DFT results

At the MACE-MPA-0 (machine-learned potential) level, TaNbO5 (space group #8) shows an enthalpy of mixing ΔH_mix from the C2/m end members Ta2O5 and Nb2O5 of -3.244 meV/atom.